[DD-PBE0 on HSE06 geometries] Si-I, tin–vacancy pair, charge -1, spin 1/2, about C2h symmetry, nucleus: Si with 4 Si at 2.36 to 2.38 Å, 6.69 Å from the atom with the most spin, mean of 2 alike (remark: sensitive to the k-mesh): ∫(ρ↑ − ρ↓) dV over the atom's Voronoi cell = -0.004 electrons